a C dangling bond (backed by three C, a C on a Si site of the top layer) with added SH near the interface of SiO2 on the polar faces of 4H-SiC (model 4) (1.1 Å from the SiO2/4H-SiC(0001) Si-face interface (interface 1), on the 4H-SiC side) was studied in DFT-r2SCAN (remark: one site in one model; the site was built around H, so may be tight; a lower structure may be missing; its depth differs with its charge; not checked against measurements), where its dissociation energy into the defect plus a free SH radical (positive if bound), charge +1 conserved equals 0.55 eV, its dissociation energy into the defect plus a free SH radical (positive if bound), charge 0 conserved equals 1.87 eV, its binding energy (positive if bound) relative to a free SH radical (Fermi level at the VBM of 4H-SiC) equals 0.82 eV, its binding energy (positive if bound) relative to a free SH radical (Fermi level at mid-gap of 4H-SiC) equals 1.87 eV and its binding energy (positive if bound) relative to a free SH radical (Fermi level at the CBM of 4H-SiC) equals 1.87 eV.